r2SCAN+rVV10 gives a freestanding (100)-oriented brookite (Pbca) TiO2 film 3 cation layers thick (hkl relative to a 9.2 Å × 5.4 Å × 5.1 Å cell, unpassivated) (remark: not checked against measurements) a mean bond length of oxygen with 2 cation neighbours on the face of lower vacuum level E_vac of 1.83 Å, a Bader charge averaged over O sites bound to 2 cations on the face of lower vacuum level of -1.06 e, a mean bond length of oxygen with 3 cation neighbours on the face of lower vacuum level E_vac of 1.94 Å and a Bader charge averaged over O sites bound to 3 cations on the face of lower vacuum level of -1.17 e.

transition-state theory on optB88-vdW//r2SCAN+rVV10 gives the reaction O-H* + AlMe2(OiPr) → O-AlMe2* + iPrOH (AlMe2(OiPr) = isopropoxodimethylaluminium) on methylated amorphous SiO2 (a model of SiOCH), with 2.8 Si-CH3 and 1.4 OH per nm² (1.45 nm² cell, gas at 10 Pa) (remark: r2SCAN+rVV10 missed its lab check on sticking probabilities; an upper limit; no saddle was found; one patch of a glass that a learned potential made; the slab may have a lower form) a log10 of the reactive sticking coefficient at 250 °C of 0.0.